| Formula | Space group | System | Method | Remark | Result |
|---|---|---|---|---|---|
| amorphous In-Ga-Zn oxide (In:Ga:Zn = 1:2:1) | - | In atom (with a share of the trapped electrons; neighbours O at 2.21, 2.26 and 2.31 Å; nearest metal Zn at 2.75 Å; 1.64 Å from the defect) at an O vacancy holding one H (charge -1; as H on metal; the missing O was bonded to 1 In, 1 Ga and 1 Zn; nearest metals In at 1.6 Å, Zn at 1.9 Å, Ga at 2.1 Å, Ga at 3.1 Å and Ga at 3.3 Å) | r2SCAN | a learned potential made the glass; it may ionize in a larger cell; metals trap two of the electrons, and in HSE06 such forms are almost never as stable as charge +1; includes a lasting rearrangement of the glass | change in atomic-sphere s occupancy Δn_s (same atom, with the defect minus without) 0.37 |
| Hf_Se in free-standing monolayer 2H-MoSe2 | - | - | HSE06 | such sites, shapes and spins missed their lab check | total spin magnetization for charge state +1 1 μ_B; d_min(Hf–Mo) in charge state +1 2.65 Å; Bader charge of the Hf atom in charge state +1 1.39 e; total spin magnetization for charge state 0 0.0 μ_B; d_min(Hf–Mo) in charge state 0 2.68 Å; Bader charge of the Hf atom in charge state 0 1.34 e |
| a single Ni adatom at an A step (with a square microfacet) of Rh(111) | - | - | PBEsol | - | E_step − E_terrace (adatom at the lower step edge) -1.040 eV |
| amorphous SiO2 with one OH group to six Si (modelled as Si36O75H6) | - | reaction Si-OH + H2S → Si-SH + H2O of one molecule with one Si-OH bond, at one 1.61 Å bond picked as typical, with the attacked Si bonded to 4 O, and the leaving O to 1 H and 1 Si at an angle of 120° to the bond | transition-state theory on r²SCAN+rVV10 | not checked against measurements; the glass is a bond-switching model; may be several orders of magnitude too high; no tunnelling or back reaction | log10(k/s⁻¹) at 25 °C, with the molecule already next to the bond -21.0; log10(r/s⁻¹) for the per-bond rate r at 25 °C and an equilibrium gas pressure of 1 bar -21.5 |
| β-gallium oxide | - | Vac(Ga)-Mg(Ga) pair, 4-fold O-coordinated Ga site (mean distance 1.84 Å) and 4-fold O-coordinated Ga site (mean distance 1.84 Å), total magnetic moment 2 μB for q = +2 and 1 μB for q = +1 | DD-r²SCAN | the same atoms are lower as another defect; such values missed their lab check | emission linewidth at 0 K for electron capture by the +2 charge state 0.61 eV |
| the reaction CuCl* → Cu* + Cl* on Al-terminated θ-CuAl2(001) precovered with 5.5 Cu per nm² | - | 1.46 nm² cell | r²SCAN+rVV10//rev-vdW-DF2 | the same calculation in rev-vdW-DF2 missed its lab check on clean surfaces' barriers; an adsorbed state may be short-lived; the layer has a lower arrangement that the search missed; the surface itself rearranges; the layer rearranges into a lower form than its reference; a lower path, on which other bonds change too, may exist | E_a from the adsorbed reactant 0.32 eV |
| cubic potassium tantalate | Pm-3m, cubic | cubic perovskite, [100] uniaxial-stress tensile loading, transverse and shear stresses relaxed | r2SCAN | past the first instability in r2SCAN | σ_true at 15% tensile strain 31.8 GPa; σ_true at 17.5% tensile strain 33.0 GPa; σ_true at 20% tensile strain 33.7 GPa; σ_true at 22.5% tensile strain 33.8 GPa; σ_true at 25% tensile strain 33.6 GPa; σ_true at 27.5% tensile strain 33.1 GPa |
| gas-phase proton-transfer reaction Ta(CH3O)2(OH)3 + H2O → Ta(CH3O)(OH)4 + CH3OH | - | - | transition-state theory with Eckart tunneling on PBE0-D3(BJ)//ωB97X-D3(BJ) | the same calculation in ωB97M-V missed its lab check on rates; overstated, as the saddle lies below the reactants | log10 k at 100 °C (high-pressure limit, k in cm³ molecule⁻¹ s⁻¹) -13.7; log10 k at 200 °C (high-pressure limit, k in cm³ molecule⁻¹ s⁻¹) -13.7; log10 k at 300 °C (high-pressure limit, k in cm³ molecule⁻¹ s⁻¹) -13.6; log10 k at 400 °C (high-pressure limit, k in cm³ molecule⁻¹ s⁻¹) -13.6 |
| near-interfacial V_O defect with one H atom added, a-HfO2 on a-Al2O3 | - | 0.1 Å into the a-Al2O3 from interface 1 | r2SCAN | one site in one model; one charge is only metastable; the glass itself may hold the carrier; the passivant doesn't stay bonded at the defect; the defect moves or rebonds away from this site; a nearby site is lower; a lower state of another sort isn't counted; includes a wider rearrangement of the stack; its depth differs with its charge; the same calculation in HSE06 missed its lab check | Fermi level above the amorphous HfO2 VBM at which charge states +3 and +2 have equal formation energy 4.64 eV |
| hexagonal vanadium aluminum carbide | P6_3/mmc, hexagonal | Cd hopping between interstitial positions | r2SCAN | not checked against measurements | in-plane migration barrier, (001) plane 0.27 eV; E_m (3D), upper bound 8.02 eV; solution energy at the highest saddle point, relative to bulk Cd 5.09 eV |
| cubic In3AlAs4 | P-43m, cubic | Ca(In) center, alloy with ordered site occupancies | r²SCAN+rVV10 | - | nearest-neighbour distance d_NN of Ca (neighbour: As), charge 0 2.79 Å; displacement of Ca from the lattice site in charge state 0 0.37 Å; nearest-neighbour distance d_NN of Ca (neighbour: As), charge -1 2.78 Å; displacement of Ca from the lattice site in charge state -1 0.03 Å |
| cubic aluminum | Fm-3m, cubic | randomly distributed Hf_Al substitutional defects, 12.0 for every 100 atomic sites of the perfect crystal | PBEsol | - | typical d_NN(Hf–Hf) 3.00 Å; typical separation of Hf from its nearest Al neighbour 2.83 Å; typical d_NN(Al–Al) 2.81 Å |
| bare copper (111) substrate | - | band of the skeletal bend at C bonded to Mo and O (mixed with the skeletal bend at Mo bonded to five C and four Cu; the 3rd highest in wavenumber of 3 such; 3 modes per cell) at the reacting site after the step Mo(CO)6 → Mo(CO)5* + CO*, supercell cross-section 0.9 nm² | r²SCAN+rVV10 | not checked against measurements; the product may have lower forms | infrared intensity per cell for polarization perpendicular to the surface 0.0 km/mol |
| RuCl2(CO)3 adsorption on the Ru/Si-terminated CsCl-type RuSi(110) surface bearing 10.3 H per nm² | - | cell cross-section 0.97 nm^2 | rev-vdW-DF2 | - | d_min(Ru–Si), adsorbate Ru to surface Si 2.46 Å; shortest Ru(adsorbate)–Ru(surface) bond length 2.88 Å; d_min(C–Ru), adsorbate C to surface Ru 2.15 Å; d_min(Cl–Ru), adsorbate Cl to surface Ru 2.56 Å; length of the longest Ru-C bond within the adsorbed species 2.00 Å; length of the longest C-O bond within the adsorbed species 1.18 Å |
| baddeleyite-type hafnium oxide | - | La(Hf)-In(Hf) pair, charge -1, spin 1/2, about C1 symmetry, nucleus: O with 3 Hf at 2.05 to 2.13 Å, 2.74 Å from the atom with the most spin | r²SCAN on HSE06 geometries | this charge is never the stable one | ¹⁷O quadrupole coupling constant 0.53 MHz; spin-up minus spin-down electron count in the atom's Voronoi cell 0.024 electrons |
| fluorinated bixbyite In2O3(111), with 10.1 F per nm² | - | etch step *InF4 + HCl(g) → *InF4-Cl + H (on 1 F) (HCl splitting its H-Cl bond), supercell cross-section 1.78 nm² | r²SCAN+rVV10 | not checked against measurements; the surface has many forms, and lower ones may exist | adsorption energy ΔE_ads of the unreacted species (more negative = more strongly bound) -0.45 eV |